SCAN+rVV10 run on tetragonal lithium mercury indium telluride Li3Hg2In3Te8 (P-4, #81) (remark: doubtful: it includes the strain energy of another functional's geometry) finished: heat of formation = -0.55 eV atom⁻¹